Computed values

| formula | space group | case | functional | remark | substitutional energy [eV] |
|---|---|---|---|---|---|
| C2Ge3Si3Sn2 | #5 | substitutional Pb on the Sn site, site fraction 1/6 | DFT (LDA) | doubtful: it includes the strain energy of another functional's geometry | 0.72 |
| Cd2HgS2Se | #44 | substitutional As on the Se site, site fraction 1/5 | DFT-HSE06 | doubtful: it includes the strain energy of another functional's geometry | 2.05 |
| Al4C6Hf2Zr | #166 | substitutional Zn on the Al site (site 1 of 2), site fraction 1/16 | DFT-HSE06 | - | 2.43 |
| AsNb2P | #5 | substitutional Zr on the Nb site (site 3 of 5), site fraction 1/16 | DFT-r2SCAN | doubtful | -0.34 |